DFT results

tetragonal Hf4CO [I41md] by r²SCAN → resistivity–mean free path product along the worst axis 36.3 ×10⁻¹⁶ Ω m²